formula, space group, functional, elastic constant C33 [GPa], elastic constant C44 [GPa], Poisson's ratio (Hill average), longitudinal speed of sound in a polycrystal [km/s], transverse speed of sound in a polycrystal [km/s], elastic Debye temperature [K], observed
hexagonal ZnTe, P6_3mc, r2SCAN, 103.7, 21.02, 0.282, 3.847, 2.121, 231.1, "ZnTe (F-43m): Poisson's ratio = 0.31, longitudinal speed of sound = 3.8 km/s (298 K); ZnTe (zincblende, F-43m): Debye temperature = 223 K (from elastic constants, low-temperature limit)"